Calculated properties

As measured, unstrained ZnS (zincblende, F-43m) has a band gap of 3.8 eV (direct). According to HSE06@PBE, zinc-blende ZnS (F-43m) ((001)-plane biaxial strain: +3%) has a theoretical electronic band gap of 3.13 eV.
At the PBEsol+D3(BJ) level, zinc-blende ZnO (-1.5% [111] uniaxial strain) shows a strain energy of 0.945 meV/atom and a tension-positive uniaxial stress of -2.093 GPa.